Relaxed structures from a DFT study of the etch step (*Si)2(*SiH)SiF + HF(g) + H2O(g) → (*Si)2SiF2 + *SiH2 + H2O(g) (HF breaking the Si-Si dimer bond, with H2O as the proton's relay; doped with P; P in place of a subsurface Si, two bonds from the site) on Si(100)-(2×1), with one H on each dimer atom

They can include metastable forms, forms that only their symmetry keeps from distorting, and reference structures, such as a clean host or a free molecule. Many lattices were held, and may come from another functional. Learned potentials proposed many of the starting structures, and made any amorphous part.

A slab (2 F, 26 H, 1 O, 1 P and 55 Si atoms, net moment 1 μB), relaxed in r2SCAN+rVV10 with the first 32 atoms held:
85
Lattice="10.8715 0 0 0 10.8715 0 0 0 25" pbc="T T F"
H 0.806 0.806 6.005
H 6.239 0.804 6
H 1.912 1.912 6.005
H 7.35 1.914 6
H 3.524 3.524 6.005
H 8.957 3.522 6
H 4.63 4.63 6.005
H 10.068 4.632 6
H 0.804 6.239 6
H 6.242 6.242 6.005
H 7.348 7.348 6.005
H 1.914 7.35 6
H 3.522 8.957 6
H 8.959 8.959 6.005
H 4.632 10.068 6
H 10.066 10.066 6.005
Si 0 0 6.928
Si 5.436 0 6.928
Si 2.718 2.718 6.928
Si 8.154 2.718 6.928
Si 0 5.436 6.928
Si 5.436 5.436 6.928
Si 2.718 8.154 6.928
Si 8.154 8.154 6.928
Si 4.077 1.359 8.287
Si 9.513 1.359 8.287
Si 1.359 4.077 8.287
Si 6.795 4.077 8.287
Si 4.077 6.795 8.287
Si 9.513 6.795 8.287
Si 1.359 9.513 8.287
Si 6.795 9.513 8.287
Si 8.133 0.017 9.633
Si 5.47 2.694 9.643
Si 10.855 2.738 9.633
Si 8.174 5.402 9.641
Si 2.695 5.471 9.641
Si 0.019 8.133 9.634
Si 5.402 8.176 9.64
Si 2.738 10.853 9.636
Si 1.36 1.36 10.903
Si 4.071 4.074 10.903
Si 6.799 6.801 10.904
Si 9.51 9.511 10.899
Si 6.793 1.342 11.059
Si 9.523 4.075 11.053
Si 1.357 6.802 11.058
Si 4.072 9.516 11.058
Si 2.727 2.713 12.224
P 5.422 5.443 12.162
Si 8.156 8.154 12.219
Si 0.001 10.866 12.209
Si 8.16 2.71 12.418
Si 0.003 5.44 12.445
Si 2.713 8.161 12.442
Si 5.434 10.855 12.458
Si 6.707 4.168 13.592
Si 4.169 6.714 13.647
Si 9.583 1.283 13.688
Si 3.995 1.401 13.695
Si 1.411 3.995 13.684
Si 9.453 6.871 13.687
Si 6.872 9.434 13.699
Si 1.287 9.594 13.705
Si 4.956 3.204 14.825
Si 3.259 4.877 14.803
Si 7.647 5.928 14.835
Si 2.197 0.509 14.922
Si 0.498 2.206 14.901
Si 5.965 7.618 14.872
Si 10.358 8.674 14.894
Si 8.657 10.37 14.903
F 2.915 8.264 15.81
H 5.409 2.928 16.22
H 7.968 5.438 16.209
H 2.566 0.167 16.324
H 0.118 2.603 16.29
H 5.557 7.917 16.271
H 10.707 8.295 16.301
H 8.282 10.743 16.301
F 2.91 5.28 16.354
H 2.563 7.959 16.669
H 2.151 6.401 17.685
O 2.005 7.328 17.928
H 1.049 7.452 17.923
